Computed values

Formula; Symmetry; Functional; Result
NaLiTaNbO6; R3; SevenNet-0 (machine-learned potential); "G_VRH 31.23 GPa; VRH-averaged elastic modulus E 81.32 GPa; C11 171.1 GPa; C12 84.69 GPa; C13 24.36 GPa; C33 79.43 GPa"
ordered Hf₀.₇₅Ti₀.₂₅S₂; P2/m, No. 10; SevenNet-0+D3(BJ) (machine-learned potential); E_f -1.61 eV per atom